{"compound": "zinc blende GaN co-doped with 8.33% Mg and 4.17% Nb on the cation sites", "system": "σ = 0, single SQS configuration, Ga₄₂Mg₄Nb₂N₄₈", "method": "PBEsol", "remark": "not checked against measurements", "a-axis lattice parameter [angstrom]": 4.531}